Compound & Space group & Method & Bulk modulus B0 [GPa] \\
\hline
BiAl2SbO6 & P-1 & r2SCAN+rVV10 & 50 \\